According to r²SCAN on HSE06 geometries, the Cu-S pair (Cu<sub>i</sub>–S<sub>O</sub>) in α-quartz SiO<sub>2</sub> (charge 0, spin 1/2, about C1 symmetry, nucleus: O with 2 Si at 1.62 to 1.63 Å, 4.48 Å from the atom with the most spin) (remark: this charge is never the stable one; in a test radical the isotropic part was over 25% off the all-electron value) has an isotropic ¹⁷O hyperfine coupling a of -6.69 MHz and an axial ¹⁷O hyperfine coupling b (A∥ = a + 2b) of -2.45 MHz. At the r²SCAN level, the vacancy-Ga pair (V<sub>As</sub>–Ga<sub>As</sub>) in zinc-blende GaAs (F-43m) (total magnetic moment 0 μB for q = +1 and 1 μB for q = 0, metastable configuration at q = 0) (remark: such values missed their lab check) shows a relaxation energy (charge +1, from the geometry of charge 0) of 0.19 eV, a Huang Rhys factor (charge +1, from the geometry of charge 0) of 20, an effective phonon energy (charge +1, along the +1/0 configuration coordinate) of 9 meV, a relaxation energy (charge 0, from the geometry of charge +1) of 0.68 eV, a Huang Rhys factor (charge 0, from the geometry of charge +1) of 39 and an effective phonon energy (charge 0, along the +1/0 configuration coordinate) of 17 meV. According to harmonic transition-state theory on RPBE//rev-vdW-DF2, the reaction Si2H6* → 2 SiH3* on Ru(0001) precovered with 1.9 acac per nm² (1.59 nm² cell, acac: acetylacetonate) (remark: a bond is so stretched that an adsorbate may be little more than its pieces; the barrier may be too high, as the path starts above the reactants' lowest state; an earlier saddle may be higher) has a log10 of the backward rate constant in s⁻¹ (300 °C, per site at unit coverages) of 5.1. At the r²SCAN+rVV10//rev-vdW-DF2 level, CH<sub>3</sub>OH* → CH<sub>2</sub>OH* + H* on Rh(111) precovered with 11.9 F/nm² (1.01 nm² of surface per periodic cell) (remark: the same calculation in rev-vdW-DF2 missed its lab check on clean surfaces' barriers; the barrier may be too high, as the path starts above the reactants' lowest state; only an estimate, as no saddle converged; the slab's lower magnetic state isn't used; it binds differently on the clean surface) shows an energy of the transition state less that on the clean surface, both relative to the gas of -0.03 eV.